Calculated properties

crystal & symmetry & method & width of hyperbolic range [eV] & mean interband ε2 from 800 to 2500 nm \\
\hline
tetragonal Sc3MoRu4 & P4/mmm, #123 & r²SCAN & 0.00 & 31 \\